With PBEsol, we obtain for a neutral Pd vacancy in Ba3Pd4Au4 (I-42m) (33-atom cell) a mean outward displacement of first-shell atoms from the defect site of -0.273 Å and a greatest distance moved by any host atom of 0.717 Å.
With r2SCAN, we obtain for a sheet of SnZnTe2 (P63mc) (3 layers) (remark: doubtful) an electron work function of 5.86 eV.
Calculations on CrPt5P (P4/mmm) with r2SCAN yield a density of states N(E) averaged over approximately EF ± 0.4 eV of 0.663 states/eV per atom, a spin polarisation near the Fermi level of 63.72 % and a largest atomic spin magnetic moment of 3.428 μB.
With HSE06, we obtain for a neutral Hf-on-Sb antisite (Hf_Sb) in Hf6VSb2 (P31m) (27-atom cell) a density of states N(E) averaged over approximately EF ± 0.4 eV of 0.634 states/eV per atom.
With PBEsol, we obtain for Mg2ZnSnSe4 (I-42m) a formation enthalpy of -0.76 eV per atom.
With MS1, we obtain for Zr4C3 (Cmmm) a theoretical energy band gap of 0.00 eV.
With PBEsol, we obtain for the (100) surface plane of K2S3 (Cmc21) (14.3 Å film) a theoretical energy band gap of 1.29 eV.
Calculations on the (010) surface plane of Cd2HgSeTe2 (Cmc21) (7.8 Å film) with PBEsol yield an ionization potential (IP) of 5.30 eV.
Calculations on a neutral C-on-S antisite (CS) (next to 6 Ti) in ZrTi3C2S2 (P3m1) (32-atom cell, from the pure elements) with LDA (remark: doubtful: it includes the strain energy of another functional's geometry) yield an energy of formation of 4.27 eV.
With HSE03, we obtain for a 2D sheet of Ag2CdP2S6 (C2/c) (1 layer) an EA of 3.65 eV.
Calculations on FeCo4Ni4 (I4/mmm) with PBEsol+DMFT yield a largest paramagnetic-state d-shell local moment at long times of 2.245 μB and a maximum short-time (τ = 0) d-shell moment of 2.599 μB.
With r2SCAN, we obtain for the (110) surface plane of Sc4AsSe4 (I4/m) (18.0 Å film) a density of states N(E) averaged over approximately EF ± 0.2 eV of 0.355 states/eV per atom.
With PBEsol, we obtain for Cu2AlBSe4 (I-4) a directional harmonic mean hole mass ⟨1/mh*⟩⁻¹ of 0.400 m_e.
With HSE06, we obtain for a neutral missing Ag atom (Va_Ag) in V2AgO6 (P-1) (36-atom cell) a theoretical largest energy gap near the Fermi level of 1.462 eV, a theoretical E_gap (HOMO-LUMO) of 0.275 eV, a total magnetization of the cell of 1 μB and a largest atomic spin magnetic moment of 0.301 μB.
With HSEsol+SOC, we obtain for the (010) surface plane of Sc3Ta2NbC6 (C2/m) (9.5 Å film) (remark: doubtful: it includes the strain energy of another functional's geometry) a surface formation energy of 3.42 J m⁻².
Calculations on the (001) surface of CaIn3Bi2 (C2/c) (8.9 Å film) with r2SCAN (remark: doubtful: the cells may differ in a second way, such as a distortion that only some of them made, so their differences needn't come from the stated change) yield a surface formation energy of 0.32 J m⁻².
With HSE06, we obtain for a (001)-cut slab of TiTa2W8 (about 14 Å thick (on the ordered crystal's own axes)) a theoretical energy band gap of 0.00 eV.
Calculations on a neutral Ni-on-Pt antisite (NiPt) in HfPtNiZn (I-4m2) (32-atom cell) with r2SCAN yield a mean outward displacement of first-shell atoms from the defect site of -0.044 Å and a greatest distance moved by any host atom of 0.086 Å.
Calculations on Si-site Ir (IrSi) in orthorhombic SiS2 (Ibam) (1 in 16) with MS-B86bl (remark: doubtful) yield a theoretical largest energy gap near the Fermi level of 0.973 eV.
With r2SCAN, we obtain for the (110) surface plane of ordered Mg0.5Zn0.5La (Fm-3m) (10.7 Å film) a density of states N(E) averaged over approximately EF ± 0.2 eV of 0.998 states/eV per atom.
With r2SCAN, we obtain for Zr substituting for Sc in ScAu2AgGa2 (P-3m1) (1 in 6) a cell parameter a of 4.451 Å, a cell length c of 6.188 Å, an avg. dopant–NN distance (14 neighbors) of 3.015 Å and a change in cell volume per atom of 0.097 %.
With PBEsol, we obtain for PtCu2Al (F-43m) a lowest Γ-point phonon frequency excluding acoustic modes (imaginary reported as negative) of 130.9 cm⁻¹.
Calculations on the (010) surface plane of Ti2Cu3Al (Cmmm) (6.3 Å film) with TASK yield an electron work function of 3.54 eV.
Calculations on Sc2In3GaN6 (Pm) with r2SCAN yield a cell parameter a of 5.580 Å, a b of 3.205 Å and a cell length c of 7.857 Å.